According to HSE06 on r2SCAN geometries, Ga2O3 in C2/m (β-gallia-type structure, axes b < c < a, β = 104°, in shear on (100) along [010], other stresses relaxed) (remark: past the first instability in r2SCAN; on a coarse k-mesh that may miss the band edges) has a bandgap at the r2SCAN peak stress of 3.68 eV.